Calculated properties

## Ru(cymene)(chd) adsorbed on Ru(10-15) precovered with 5.9 CO per nm², 1.69 nm² cell, chd: 1,3-cyclohexadiene, cymene: p-cymene
optB88-vdW//rev-vdW-DF2 results
remark: the same calculation in rev-vdW-DF2 missed its lab check on clean surfaces; an adsorbate's ring lies on the surface, and has nearly left its metal
adsorbate binding energy (negative = attractive): -4.25 eV
adsorption energy relative to that on the clean surface (positive = destabilized): 1.25 eV

## N_ad on Cp/Ir(111) with a Cp surface density of 1.9 nm⁻², A = 1.61 nm²
rev-vdW-DF2 results
remark: this method missed its lab check on clean surfaces; the layer has a lower arrangement that the search missed
reaction energy of formation from gaseous NH₃ and gaseous H₂: 0.56 eV

## AlHCl adsorbed on Al/Cu-terminated θ-CuAl2(101)
optB88-vdW//rev-vdW-DF2 results
remark: the same calculation in rev-vdW-DF2 missed its lab check
formation energy using bulk aluminum and the gas-phase HCl molecule as references: -1.74 eV

## 3C-carborundum [F-43m, no. 216], P_Si-V_C pair, 3C polytype, charge 0, spin 1/2, about Cs symmetry, nucleus: C with 4 Si at 1.88 to 1.89 Å, 1.89 Å from the atom with the most spin, mean of 2 alike
DFT-HSE06 results
smallest-magnitude principal value of the ¹³C hyperfine tensor: 5.83 MHz
principal ¹³C hyperfine coupling constant of intermediate magnitude: 5.94 MHz
¹³C hyperfine tensor eigenvalue with the largest absolute value: 15.1 MHz
part of the ¹³C hyperfine constant a_iso due to core-electron spin polarization: -2.56 MHz

## amorphous In-Ga oxide (In:Ga = 1:2), O atom (neighbours Ga at 1.88 Å (which has 4 O), Ga at 1.90 Å (4 O), Ga at 1.91 Å (4 O); 2.08 Å from the defect) at an O vacancy (charge +2; the missing O was bonded to 3 Ga; nearest metals Ga at 2.0 Å, Ga at 2.1 Å, Ga at 2.2 Å, In at 3.2 Å and Ga at 3.7 Å)
DFT-r2SCAN results
remark: not checked against measurements; a learned potential made the glass; includes a lasting rearrangement of the glass; without the cell's charged background, about 0.2 eV higher per unit of positive charge; with the core hole its sign may differ
O 1s binding energy shift without final-state effects, relative to the O average in the defect-free film: 1.13 eV
initial-state chemical shift of the O 1s XPS binding energy from the same atom's defect-free value: 1.37 eV

## reaction AlCpI2* → AlI2* + (Cp)* on Al/Rh-terminated RhAl(110)
harmonic transition-state theory on r2SCAN+rVV10//rev-vdW-DF2 results
remark: the same calculation in rev-vdW-DF2 missed its lab check on barriers; a pose with a barely broken bond is lower; the barrier may be far too high, as the path may not begin at the reactant's lowest pose; only an estimate, as no saddle converged
300 °C reverse rate constant per site at unit coverages, log10(k/s⁻¹): 10.3

## InF₃(s) [R-3c], etch reaction InF3(s) + DME(g) → InF3(DME)(g) (DME = 1,2-dimethoxyethane)
r2SCAN+rVV10 results
overall energy of reaction per atom etched: 1.87 eV

## TiF₄* → TiF₃* + F* on H-precovered, Al-terminated Al₃Ti(110) (17.1 H/nm²), A = 1.4 nm²
optB88-vdW//rev-vdW-DF2 results
remark: the same calculation in rev-vdW-DF2 missed its lab check on clean surfaces' barriers; the layer rearranges into a higher form than its reference, and a lower one may exist; the search may have missed a lower arrangement of the layer
activation energy (Ea) relative to the adsorbed reactant state: 0.46 eV
apparent activation barrier, referenced to the gas-phase reactant: -0.70 eV

## a-In–Ga–Zn–O with cation ratio In:Ga:Zn = 1:2:1, Ga atom (bonded to 4 O at 1.83 to 1.89 Å), defect-free, melt-quenched sample 7
DFT-r2SCAN results
remark: such values missed their lab check; a learned potential made the glass
⁷¹Ga quadrupole coupling constant (C_Q): 9.0 MHz
quadrupolar asymmetry: 0.71

## a Ge dangling bond (backed by two Si and one Ge) near the interface of SiO2 on relaxed Si0.5Ge0.5(001), 0.5 Å into the Si0.5Ge0.5 from interface 2, total charge +1, reaction: Ge-H + H on an anion → bare Ge + H2
DFT-HSE06 results
remark: one path at one site in one model; this method missed its lab check
initial state energy (EIS) with respect to the isolated neutral DB, gaseous H₂ and a hole at the Si₀.₅Ge₀.₅ valence band edge: 0.11 eV
saddle-point energy referenced to the lone neutral dangling bond, a free H₂ molecule and a hole at the Si₀.₅Ge₀.₅ VBM: 0.75 eV
energy of the reaction end point, taking the isolated charge-neutral dangling bond plus H₂(g) plus a hole at the Si₀.₅Ge₀.₅ VBM as zero: 0.43 eV

## an extra La atom in amorphous La2Si2O7, charge +1, Fermi level at mid-gap, mean over cells' lowest sites
DFT-r2SCAN results
remark: not checked against measurements; a learned potential made the glass
E_sol vs. bulk La: -2.19 eV
solution energy (atomic La reference): -6.11 eV

## one Sc atom on free-standing pristine monolayer InSe
RPBE on r2SCAN+rVV10 geometries results
remark: the same calculation in r2SCAN+rVV10 missed its lab check
saddle-point energy for permeation relative to the free atom: -1.67 eV

## Ge(100)-(2×1), with one F on each dimer atom, etch step (*Ge)2GeF2 + H2O(g) → (*Ge)GeF2(OH) + *GeH (H2O breaking the Ge-Ge back bond; once the site has reacted with 1 F2), 1.28 nm² cell
rev-vdW-DF2//r2SCAN+rVV10 results
remark: not checked against measurements
E_ads = E(surface + reactant) − E(surface) − E(reactant): -0.67 eV
reaction energy ΔEr (product relative to isolated reactants): 0.20 eV
E(product) − E(separated reactants) at the best site found: 0.14 eV

## a-In–Ga–Zn–O with cation ratio In:Ga:Zn = 1:4:1, O atom (bonded to 1 In, 1 Ga and 1 Zn; 3.87 Å from the defect) at interstitial H (charge -1; as a hydroxyl; nearest metals Ga at 2.4 Å, Ga at 2.7 Å, In at 2.8 Å, In at 3.0 Å and Ga at 3.1 Å)
DFT-r2SCAN results
remark: not checked against measurements; a learned potential made the glass; metals trap two of the electrons, and in HSE06 such forms are almost never as stable as charge +1; without the cell's charged background, about 0.2 eV higher per unit of positive charge; with the core hole its sign may differ
O 1s binding energy shift without final-state effects, relative to the O average in the defect-free film: -0.55 eV
initial-state chemical shift of the O 1s XPS binding energy from the same atom's defect-free value: -0.02 eV

## gas-phase dissociation Ti(CH2tBu)Cl3⁻ → TiCl3 + CH2tBu⁻
ωB97M-V//ωB97X-D3(BJ) results
remark: not checked against measurements
dissociation energy at 0 K: 4.40 eV

## gaseous MoCp2, name: bis(cyclopentadienyl)molybdenum
binary-encounter-Bethe (BEB) theory on G0W0 levels//ωB97X-D3(BJ) results
remark: not checked against measurements
maximum total electron-impact ionization cross section: 32.4 Å²
electron energy at the peak of the ionisation cross section: 68 eV